First-principles data

r2SCAN gives the (100) MnBiS2Br surface (C2/m) (thickness t = 18.7 Å) (remark: not the ground state) a valence band maximum below the vacuum level of 4.30 eV.
HSE06 gives the (010) YO2 surface (C2/m) (thickness t = 7.4 Å) a valence band maximum below the vacuum level of 5.01 eV.